Simulation summary

r2SCAN ΔSCF predicts that an O atom (neighbours Zn at 1.91 Å (which has 3 O), In at 2.10 Å (5 O), In at 2.10 Å (4 O); 2.87 Å from the defect) at an O vacancy (charge 0; the missing O was bonded to 2 In, 1 Ga and 1 Zn; nearest metals Zn at 1.8 Å, Ga at 1.9 Å, In at 2.6 Å, In at 2.6 Å and Ga at 3.3 Å) in InGaZnO4 (amorphous, low density, 4.75 g/cm³) (remark: not checked against measurements; a learned potential made the glass) has an O 1s chemical shift in binding energy, referenced to the average of all O sites in the defect-free film of 0.17 eV.

HSE06 ΔSCF on r2SCAN geometries gives an O atom (neighbours In at 2.14 Å (which has 5 O), In at 2.19 Å (6 O), In at 2.23 Å (6 O), In at 2.26 Å (6 O); 2.36 Å from the defect) at an O vacancy (charge +2; the missing O was bonded to 2 In and 1 Ga; nearest metals In at 2.1 Å, Ga at 2.5 Å, In at 2.6 Å, In at 3.2 Å and In at 3.3 Å) in amorphous In-Ga-O with In:Ga = 1:1 (remark: not checked against measurements; a learned potential made the glass; includes a lasting rearrangement of the glass; without the cell's charged background, about 0.2 eV higher per unit of positive charge) an O 1s chemical shift in binding energy, referenced to the average of all O sites in the defect-free film of 0.43 eV.

PBEsol ΔSCF on HSE06 geometries predicts that the mean line of the regular O atoms inside the amorphous SiO2 in a stack of amorphous SiO2 on β-Ga2O3(010) (remark: one small model of the interface; includes this model's interface dipole) has an O 1s core-level shift (CLS) referenced to the mean binding energy within the β-phase Ga2O3 of 1.00 eV.

r2SCAN ΔSCF on HSE06 geometries predicts that an O atom (bonded to 3 Al at 1.78 to 1.82 Å; 0.4 Å into the amorphous Al2O3 from the interface) in a stack of amorphous Si3N4 with an amorphous Al2O3 overlayer (remark: atoms' shifts narrowly missed their lab check; one small model of the interface) has a ΔEB(O 1s) referenced to the average line position inside the a-Al2O3 layer of -0.22 eV.

PBEsol ΔSCF on r2SCAN geometries predicts that N on O's site next to P on Si's site in α-quartz SiO2 in P3221 (charge 0, atom: O with 1 P at 1.58 Å and 1 Si at 1.65 Å, 1.6 Å from the defect) (remark: such values missed their lab check) has an O 1s binding energy shift with respect to the pristine bulk of 0.62 eV.

r2SCAN ΔSCF on HSE06 geometries predicts that an O atom (bonded to 1 Si at 1.63 Å and 1 Hf at 1.99 Å with an angle of 103°; 2.2 Å from the defect's centre; 0.5 Å into the amorphous SiO2 from the interface) at interstitial H (charge -1; 1.3 Å into the amorphous SiO2 from the interface) in a stack of monoclinic HfO2(001) on amorphous SiO2 (remark: atoms' shifts narrowly missed their lab check; one small model of the interface; not converged with the cell's size) has an O 1s core-level shift relative to the same atom in the defect-free structure of -3.16 eV.

HSE06 ΔSCF on r2SCAN geometries predicts that an O atom (neighbours Ga at 1.94 Å (which has 3 O), In at 2.21 Å (6 O), In at 2.29 Å (6 O), In at 2.30 Å (6 O); 2.97 Å from the defect) at an O vacancy holding one H (charge +1; as H on metal; the missing O was bonded to 1 In and 2 Ga; nearest metals Ga at 2.1 Å, Ga at 2.4 Å, In at 2.7 Å, Zn at 3.2 Å and Zn at 3.2 Å) in a-InGaZnO (In:Ga:Zn = 2:1:2) (remark: not checked against measurements; a learned potential made the glass; without the cell's charged background, about 0.2 eV higher per unit of positive charge) has an O 1s chemical shift in binding energy, referenced to the average of all O sites in the defect-free film of 0.32 eV.

r2SCAN ΔSCF predicts that an O atom (neighbours Ga at 1.90 Å (which has 5 O), Ga at 1.97 Å (3 O), Ga at 2.17 Å (5 O); 3.02 Å from the defect) at interstitial H (charge -1; as H on metal; nearest metals Ga at 1.5 Å, Ga at 2.3 Å, Ga at 3.0 Å, Ga at 3.4 Å and Ga at 3.5 Å) in Ga2O3 (amorphous) (remark: not checked against measurements; a learned potential made the glass; usually not the lowest form at this charge; includes a lasting rearrangement of the glass; without the cell's charged background, about 0.2 eV higher per unit of positive charge) has an O 1s chemical shift in binding energy, referenced to the average of all O sites in the defect-free film of -0.32 eV.

LAK ΔSCF on r2SCAN geometries predicts that an O atom (neighbours Ga at 1.80 Å (which has 4 O), In at 2.05 Å (6 O), In at 2.16 Å (6 O); 2.2 Å from the defect) at an O vacancy (charge +2; the missing O was bonded to 1 In and 2 Ga; nearest metals Ga at 2.3 Å, In at 2.5 Å, Ga at 2.6 Å, In at 3.1 Å and In at 3.6 Å) in a-InGaZnO (In:Ga:Zn = 2:1:1) (remark: not checked against measurements; a learned potential made the glass; without the cell's charged background, about 0.2 eV higher per unit of positive charge) has an O 1s chemical shift in binding energy, referenced to the average of all O sites in the defect-free film of -0.14 eV.

r2SCAN ΔSCF on HSE06 geometries gives an O atom (bonded to 4 Al at 1.82 to 2.29 Å; 5.4 Å into the amorphous Al2O3 from the interface) in a stack of Al2O3 on Si(001) (remark: atoms' shifts narrowly missed their lab check; one small model of the interface) a ΔEB(O 1s) referenced to the average line position inside the a-Al2O3 layer of 0.48 eV.

HSE06 ΔSCF predicts that an O atom (bonded to 3 Al at 1.78 to 2.00 Å; 6.4 Å from the defect's centre; 5.0 Å into the amorphous Al2O3 from the interface at the Ga face (0001) of Al0.25Ga0.75N) at an O vacancy (charge 0; 3.2 Å into the amorphous Al2O3 from the interface at the N face (000-1) of Al0.25Ga0.75N) in a stack of Al2O3 on Al0.25Ga0.75N(0001) (remark: atoms' shifts narrowly missed their lab check; one small model of the interface; the glass has partly ordered) has an O 1s core-level shift relative to the same atom in the defect-free structure of -0.01 eV.

HSE06 ΔSCF predicts that an O atom (bonded to 2 Si at 1.56 to 1.75 Å with an angle of 136°; 2.3 Å from the defect's centre; 3.1 Å into the amorphous SiO2 from the interface) at interstitial H (charge -1; 4.5 Å into the amorphous SiO2 from the interface) in a stack of model structure 3 for the SiO2-on-Si(001) system (remark: atoms' shifts narrowly missed their lab check; one small model of the interface) has a ΔBE(O 1s) vs. the interior mean of defect-free amorphous SiO2 of -2.73 eV.

LAK ΔSCF on r2SCAN geometries predicts that a hydroxyl's O at interstitial H (charge -1; with two electrons trapped on metals) in a-InGaZnO (In:Ga:Zn = 1:3:2) (remark: a learned potential made the glass; without the cell's charged background, about 0.2 eV higher per unit of positive charge; some sites may ionize in a larger cell; some sites include a lasting rearrangement of the glass; most sites are probably less stable than at charge +1) has an O 1s core-level shift (CLS) averaged over 21 sites and referenced to the mean O binding energy in the defect-free film of 0.96 eV, a ΔBE(O 1s) relative to the O mean in the defect-free film (min of 21 sites) of -0.10 eV, an O 1s chemical shift with respect to the average O 1s binding energy in the defect-free film, highest of 21 sites of 1.72 eV, a ΔEB(O 1s) averaged over the 7 sites with a first coordination shell of 1 Ga and 1 Zn, measured from the mean O value in the film without defects of 1.01 eV and a mean O 1s core-level binding-energy shift over the 3 sites bonded to 1 In, 1 Ga and 1 Zn (relative to the O mean in the defect-free film) of 0.30 eV.

r2SCAN ΔSCF gives an indium-for-zinc substitution adjacent to a zinc vacancy in wurtzite zinc oxide (charge -1, atom: O with 3 Zn at 1.88 to 1.89 Å, 2.1 Å from the defect) (remark: such values missed their lab check) an O 1s binding energy shift with respect to the pristine bulk of -1.53 eV, an initial-state contribution to the O 1s core-level shift relative to the perfect crystal of -1.58 eV and a final-state relaxation contribution to the O 1s BE shift from the perfect-lattice value of 0.05 eV.

r2SCAN ΔSCF gives an O atom (neighbours Ga at 1.91 Å (which has 5 O), Ga at 1.94 Å (4 O), Zn at 2.04 Å (4 O), In at 2.14 Å (6 O)) in a-InGaZnO (In:Ga:Zn = 1:2:1) (quenched structure 4, no defects) (remark: not checked against measurements; a learned potential made the glass) an O 1s chemical shift in binding energy, referenced to the average of all O sites in the defect-free film of 0.73 eV.

r2SCAN ΔSCF on HSE06 geometries predicts that an O atom (bonded to 2 Si at 1.64 to 1.69 Å with an angle of 144°; 3.4 Å from the defect's centre; 1.2 Å into the amorphous SiO2 from the Si/SiO2 interface at the channel's lower face) at a Si dangling bond (backed by three Si) (charge 0; spin moment 1 μB; 0.5 Å into the Si from the Si/SiO2 interface at the channel's lower face) in a stack of film of HfO2 on nitrided-SiO2/Si(001) (remark: atoms' shifts narrowly missed their lab check; one small model of the interface; the mean of any spin-split line) has a ΔEB(O 1s) relative to the average inside the defect-free amorphous SiO2 on the upper channel surface of -0.23 eV.

r2SCAN ΔSCF predicts that an O atom (bonded to 1 Ti at 2.07 Å and 3 Zr at 2.11 to 2.16 Å; 2.0 Å into the amorphous ZrO2 from the electrode's outer plane) in a stack of amorphous ZrO2 sandwiched between TiN(001) electrodes (remark: atoms' shifts narrowly missed their lab check; one small model of the interface; the stack has a lower, rebuilt form; the shift's zero is unsure by a few tenths of an eV) has an O 1s BE shift (reference: mean peak position in amorphous ZrO2, 3–5.5 Å from the metal) of 0.25 eV.

PBEsol ΔSCF on r2SCAN+rVV10 geometries predicts that an O atom (in CO2; bonded to C, and to Hf of the surface; one of 2 alike) of reacted CO2 (turned into CHO3 (with OH from the slab, on Hf)) on hydroxylated monoclinic HfO2(-111), with 2.3 terminal OH and 2.3 bridging OH per nm² (coverage 0.76 per nm²) (remark: not checked against measurements; other products may be lower) has a ΔEB(O 1s) relative to C-bonded O in CO2 gas of -4.07 eV.

r2SCAN ΔSCF predicts that a silicon-for-aluminum substitution in rhombohedral perovskite lanthanum aluminate (charge +1, atom: O with 1 Si at 1.81 Å, 1 Al at 2.00 Å and 4 La at 2.54 to 2.86 Å, 1.8 Å from the defect) (remark: such values missed their lab check) has an O 1s binding energy shift with respect to the pristine bulk of 0.48 eV, an initial-state contribution to the O 1s core-level shift relative to the perfect crystal of 0.48 eV and a final-state relaxation contribution to the O 1s BE shift from the perfect-lattice value of 0.00 eV.

PBEsol ΔSCF on r2SCAN+rVV10 geometries gives an O atom (in OH; bonded to H, and to Ti of the surface; one of 2 alike) of reacted H2O2 (split into 2 × OH (on Ti)) on TiN(111) slab capped by a complete O plane in place of the next N plane, with one O–H bond per three capping O atoms (adsorption density 1.08 nm⁻²) (remark: not checked against measurements; an idealized termination; other products may be lower) a ΔBE(O 1s) vs. O bonded to H and O in H2O2(g), adsorbate-free work function added of -5.68 eV.

HSE06 ΔSCF on r2SCAN geometries gives an O atom (neighbours Zn at 1.97 Å (which has 3 O), Zn at 1.97 Å (4 O), Zn at 1.98 Å (4 O), In at 2.13 Å (5 O); 3.66 Å from the defect) at an O vacancy holding one H (charge +1; as H on metal; the missing O was bonded to 1 In and 3 Zn; nearest metals Zn at 1.9 Å, Zn at 2.0 Å, In at 2.4 Å, Zn at 2.8 Å and Zn at 3.1 Å) in amorphous In-Zn oxide (In:Zn = 1:5) (remark: not checked against measurements; a learned potential made the glass; without the cell's charged background, about 0.2 eV higher per unit of positive charge) an O 1s chemical shift in binding energy, referenced to the average of all O sites in the defect-free film of 0.68 eV.

r2SCAN ΔSCF on r2SCAN+rVV10 geometries predicts that an O atom (bonded to C; one of 2 alike) of intact adsorbed CoCp(CO)2 on bare Cu(111) surface (adsorption density 1.14 nm⁻²) (remark: not checked against measurements) has a core-level O 1s binding-energy shift (relative to O bonded to C in gaseous CoCp(CO)2, after adding the adsorbate-free surface's work function) of -2.48 eV, an initial-state part of the O 1s shift (relative to O bonded to C in gaseous CoCp(CO)2, after adding the adsorbate-free surface's work function) of 0.52 eV and a final-state (screening) part of the O 1s shift (relative to O bonded to C in gaseous CoCp(CO)2, after adding the adsorbate-free surface's work function) of -3.00 eV.

r2SCAN ΔSCF gives an O atom (neighbours Zn at 1.92 Å (which has 4 O), Zn at 1.97 Å (4 O), Zn at 1.98 Å (4 O), Zn at 1.99 Å (4 O)) in a-InGaZnO (In:Ga:Zn = 1:1:4) (quenched structure 2, no defects) (remark: not checked against measurements; a learned potential made the glass) an O 1s chemical shift in binding energy, referenced to the average of all O sites in the defect-free film of 0.06 eV.

LAK ΔSCF on r2SCAN geometries gives an O atom (of a hydroxyl; neighbours Zn at 1.99 Å (which has 4 O), Zn at 2.19 Å (5 O), In at 2.28 Å (6 O); H at 0.969 Å; 0.97 Å from the defect) at interstitial H (charge -1; as a hydroxyl; nearest metals Zn at 2.4 Å, Zn at 2.5 Å, In at 2.7 Å, Zn at 2.8 Å and Zn at 3.3 Å) in a-InGaZnO (In:Ga:Zn = 1:1:2) (remark: a learned potential made the glass; metals trap two of the electrons, and in HSE06 such forms are almost never as stable as charge +1; includes a lasting rearrangement of the glass; without the cell's charged background, about 0.2 eV higher per unit of positive charge) an O 1s chemical shift in binding energy, referenced to the average of all O sites in the defect-free film of 1.85 eV.

HSE06 ΔSCF on r2SCAN+rVV10 geometries predicts that an O atom (bonded to H and C) of intact adsorbed EtCOOH on bare alpha-Al2O3 (0001) (adsorption density 0.73 nm⁻²) (remark: not checked against measurements; at best metastable, as a reacted form is lower; less sure, as electrons probably drifted into a level that the hole pulls down) has a core-level O 1s binding-energy shift (relative to O bonded to H and C in gaseous EtCOOH) of 1.09 eV.

HSE06 ΔSCF predicts that an O atom (bonded to 2 Si at 1.58 to 1.60 Å with an angle of 134°; 0.3 Å into the amorphous Al2O3 from the SiO2/Al2O3 interface nearest the channel's upper face) in a stack of Al2O3 on SiO2/Si(001) (remark: atoms' shifts narrowly missed their lab check; one small model of the interface; includes this model's interface dipole) has an O 1s core-electron binding-energy shift ΔEb against the interior average of the amorphous SiO2 on the top face of the channel of 0.66 eV.

PBEsol ΔSCF on HSE06 geometries predicts that an O atom (bonded to 2 Al at 1.81 to 1.85 Å and 1 In at 2.14 Å; 0.7 Å into the amorphous Al2O3 from the interface) in a stack of Al2O3 on InP(001) with In termination (remark: atoms' shifts narrowly missed their lab check; one small model of the interface) has a ΔEB(O 1s) referenced to the average line position inside the a-Al2O3 layer of -0.42 eV, an O 1s binding energy shift without final-state screening, measured from the average line inside the amorphous Al2O3 of 0.36 eV and a total minus initial-state O 1s core-level shift (both relative to the mean line inside the amorphous Al2O3) of -0.78 eV.

HSE06 ΔSCF on r2SCAN geometries predicts that a silver-for-zirconium substitution in baddeleyite (zirconia) (charge -1, atom: O with 3 Zr at 2.05 to 2.18 Å, 3.0 Å from the defect) (remark: such values missed their lab check) has an O 1s XPS chemical shift vs. the equivalent site in the defect-free crystal of -0.96 eV and a ΔEB(O 1s) relative to the perfect-crystal O site average of -0.71 eV.

r2SCAN ΔSCF on HSE06 geometries predicts that an O atom (bonded to 2 Al at 1.73 to 2.11 Å and 1 Hf at 2.00 Å; 3.4 Å from the defect's centre; 0.5 Å into the amorphous Al2O3 from the interface) at interstitial H (charge +1; 1.9 Å into the amorphous Al2O3 from the interface) in a stack of amorphous HfO2 on amorphous Al2O3 (remark: atoms' shifts narrowly missed their lab check; one small model of the interface; the band offset between the layers probably has the wrong sign) has a ΔBE(O 1s) vs. the interior mean of defect-free amorphous HfO2 of 1.10 eV.

r2SCAN ΔSCF predicts that a tin-for-lanthanum substitution in hexagonal lanthanum oxide in P-3m1, #164 (charge -1, atom: O with 5 La at 2.41 to 2.85 Å, 3.1 Å from the defect) (remark: such values missed their lab check) has an O 1s XPS chemical shift vs. the equivalent site in the defect-free crystal of -0.35 eV, a ΔEB(O 1s) relative to the perfect-crystal O site average of -0.62 eV, an initial-state component of the oxygen 1s XPS chemical shift, referenced to the same crystallographic site in the defect-free host of -0.34 eV and a final-state relaxation contribution to the O 1s BE shift from the perfect-lattice value at the same site of -0.01 eV.

PBEsol ΔSCF on r2SCAN+rVV10 geometries gives an O atom (bonded to C, and to 2 Mo of the surface) of intact adsorbed CF3COOH on bare Mo(110) surface (adsorption density 0.89 nm⁻²) (remark: not checked against measurements) an O 1s core-electron binding energy shift (ΔCEBE) relative to O bound to C in an isolated CF3COOH molecule once the adsorbate-free substrate's work function is added of -3.12 eV.

HSE06 ΔSCF on r2SCAN geometries gives an oxygen divacancy in cuprous oxide in Pn-3m, #224 (charge 0, atom: O with 4 Cu at 1.86 to 1.96 Å, 3.4 Å from the defect) (remark: such values missed their lab check) an O 1s binding energy shift with respect to the pristine bulk of -0.37 eV.